First-principles data

Crystal & System & Method & Remark & Initial-state O 1s core-level binding energy shift relative to the O average in the defect-free film [eV] & ΔE$_B$(O 1s, initial state) with respect to the same site in the defect-free cell [eV] \\
\hline
amorphous InGaZnO4 (cooled at 3 K/ps) & O atom (bonded to 2 In and 2 Zn; 3.95 Å from the defect) at interstitial H (charge +1; as a hydroxyl; nearest metals In at 2.3 Å, Zn at 2.4 Å, Zn at 2.4 Å, Ga at 2.7 Å and In at 2.8 Å) & DFT-r2SCAN & not checked against measurements; a learned potential made the glass; includes a lasting rearrangement of the glass; without the cell's charged background, about 0.2 eV higher per unit of positive charge; with the core hole its sign may differ & 0.22 & 0.07 \\